Computed values

Chevrel-phase HgMo6Se8; r²SCAN; heat of formation -0.5 eV/atom
Ba2MgTe3 (Pnma); r2SCAN+rVV10; heat of formation -1.8 eV/atom
TlAgV2O6 (C2/c), (100) surface, against: SiC; r²SCAN (remark: about 2.0 eV more on a face of like energy); ionisation energy I at the semilocal level 5.78 eV; depth of the conduction band minimum below the vacuum level in semilocal DFT 3.13 eV
BiAuMo2O8 (C2/m); r2SCAN+rVV10; energy separation to the next conduction band at the CBM 0.20 eV; smallest energy separation to the next band among states near the valence band maximum 0.08 eV; hole effective mass in the lightest direction 1.26 mₑ; highest hole effective mass in any crystal direction 7.52 mₑ; magnitude of the exchange splitting of the valence band edge 0.00 eV; energy separation to the next band at the valence band maximum 0.12 eV
ScPd2Zn (I4/mmm), neutral Pd vacancy; r2SCAN with the RPA's correction; Pd vacancy formation energy with RPA correction 2.33 eV
Tb4Pt3Zn (Pm); r²SCAN (remark: 4f moments left out); net spin moment 0.0 μB/atom
α-quartz-type BeF2; r2SCAN+rVV10; shear modulus 26 GPa; Young modulus 60 GPa
Fe2Be (I4/mmm); r²SCAN; largest atom-resolved magnetic moment 2.56 μB; spontaneous magnetization 1.78 T; modulus of the electron spin polarization P(EF) 48 %; energy change from FM to the most stable non-FM ordering 103 meV per magnetic atom
YAgS2 (R3m); HSE; calculated band gap 2.6 eV
Cu7Ag (Fm-3m), Ne interstitial (Ne(i)); r²SCAN; Eb of one added Ne atom -4.80 eV; volume change on inserting one Ne atom 22.2 Å^3; net spin moment change of the simulation cell after inserting one neon atom 0.00 μB
Ho2RuIr3 (P63/mmc); r²SCAN; ρ_calc 15.89 g/cm³; energy above the convex hull of competing phases -18 meV/atom; D(EF) 0.75 per eV per atom
As2Te2S (C2/m); r2SCAN+rVV10; bulk elastic modulus 25 GPa
Co (P4132), dilute Ni solute; r²SCAN; solution energy of Ni on the Co site 0.00 eV; solution energy of Ni on the Co site at saturation 0.09 eV; volume change per Ni atom substituting for Co 0.0 Å^3
1T-ZrS2; optB86b-vdW; calculated band gap 0.8 eV [measured: band gap 1.68 eV (C6, indirect)]
Cu2CdSiTe2S2 (Fmm2), (111) face; r²SCAN; surface formation energy 0.3 J/m^2
Rh2Pt (Pnma), (012) face; r²SCAN; work function φ 5.2 eV
Sc3RhO6 (R-3); r²SCAN; volume per atom 12 Å3/atom
B1 MgO, ion: H, by: interstitial, directions: 1; a learned potential (on structures that it relaxed and DFT didn't); hydrogen interstitial migration energy along the most favorable pathway (machine-learning potential) 0.45 eV
ordered Mg0.8Cd0.2Se (Cmc21); r²SCAN; ρ_calc 3.75 g/cm³; energy above the convex hull of competing phases 1 meV/atom; crystal binding energy relative to isolated atoms 3.39 eV/atom
2H-NbTe2 (P63/mmc); rev-vdW-DF2; ρ_calc 7.18 g/cm³; energy above the convex hull of competing phases 32 meV/atom; D(EF) 1.17 per eV per atom [measured: NbTe2 (hexagonal): density 7.62 g/cm³]
Sc3CuAl3Ge2 (P-62m), (21-31) face; r²SCAN; surface formation energy 1.4 J/m^2
Ti4N5 (I4/m), He interstitial (He(i)); r²SCAN; Eb of one added He atom -1.20 eV; volume change on inserting one He atom 2.1 Å^3; net spin moment change of the simulation cell after inserting one helium atom 0.00 μB
Sc2SbS (R-3m); GGA-PBEsol; ρ_calc 4.95 g/cm³; energy above the convex hull of competing phases 52 meV/atom; D(EF) 0.48 per eV per atom
Ba3AlO5 (I4/mcm), neutral O vacancy, O-rich; r²SCAN; E_form -0.2 eV
CrMn2AlB4 (Pmmm), (111) face; r²SCAN; surface formation energy 2.1 J/m^2
tetragonal WSi2 (I4/mmm), (110) face; RPBE; DFT-RPBE adsorption energy E_ads of H -0.28 eV
YSi2 (P6/mmm); GGA-PBEsol; calculated band gap 0.0 eV [measured: YSi2 (phase not stated): band gap 0 eV (metallic, no gap)]
hexagonal close-packed Re; r²SCAN; net spin moment 0.0 μB/atom
Fe13Ge2 (C2/m), (20-1) face; r²SCAN; surface formation energy 2.1 J/m^2
DyCu4Al (P3m1); r²SCAN; heat of formation -0.3 eV/atom
MgSnO3 (R32); r²SCAN; bulk elastic modulus 167 GPa
Mo16Ni31Sn (Fmm2); r²SCAN; calculated band gap 0.0 eV